Within transition-state theory on optB88-vdW//r²SCAN+rVV10, the reaction O-H* + Hf(NMe2)4 → O-Hf(NMe2)3* + HNMe2 (Hf(NMe2)4 = tetrakis(dimethylamido)hafnium) at a full inhibitor layer of imidazole (bound by imidazole + OH* → C3H3N2* + H2O; 3.3 per nm²) on amorphous HfO2 with 6.7 OH per 100 Å² of surface (1.19 nm² supercell, gas pressure 10 Pa) (remark: not checked against measurements; one patch of a glass that a learned potential made; with estimated vibrations) is found to have a base-10 logarithm of the reverse rate coefficient in s⁻¹ at 250 °C of 12.6 and a log10 of the reaction probability per impingement at T = 250 °C of 0.0.
The reaction MoO2Cl2 → MoOCl2* + O* at a full inhibitor layer of aniline (bound by aniline → C6H6N* + ½ H2; 2.7 per nm²) on clean (110) facet of W (1.48 nm² supercell, gas pressure 10 Pa) was studied in transition-state theory on rev-vdW-DF2//r²SCAN+rVV10 (remark: not checked against measurements; a higher saddle may lie on the way; from a constrained structure, not a true saddle; other bonds change too; with estimated vibrations), where its base-10 logarithm of the reverse rate coefficient in s⁻¹ at 400 °C equals 12.2 and its log10 of the one-way (forward) rate per site in s⁻¹ at 400 °C, with no reverse reaction equals 4.2.